First-principles data

[r2SCAN on HSE06 geometries] argutite (GeO2), oxygen–germanium divacancy (V_O–V_Ge), charge -1, spin 1/2, about Cs symmetry, nucleus: Ge with 6 O at 1.74 to 1.96 Å, 1.91 Å from the atom with the most spin: quadrupole coupling eQVzz/h of ⁷³Ge = 32.6 MHz, net spin on the atom (in its Voronoi cell) = -0.009 electrons